| Crystal | Symmetry | Case | Functional | Remark | Calculated energy gap [eV] |
|---|---|---|---|---|---|
| YGa2N3 | P-3m1, No. 164 | keeping the YSc2N3 lattice | r2SCAN+rVV10 | - | 1.26 |
| Te3MoO12 | P4mm, No. 99 | keeping the W3MoO12 lattice | HSE | - | 0.74 |
| Sb2Se2Te | R3m, No. 160 | - | HSE06@PBE | doubtful: the step to a band edge, which was taken from another method's bands, may not hold here | 0.21 |
| Bi7Br3 | C2/m, No. 12 | - | GGA-PBEsol | - | 0.00 |
| ZnBiAlS4 | I-4 | - | MS2 | - | 1.24 |
| TlBiBr4 | Cmmm, No. 65 | - | GW (G₀W₀@PBE) | - | 2.25 |
| ScY2AlO6 | P-6m2 | - | r2SCAN+rVV10 | - | 3.62 |
| TiTaN2 | P3m1, No. 156 | keeping the TiWN2 lattice | GGA-PBE | - | 0.00 |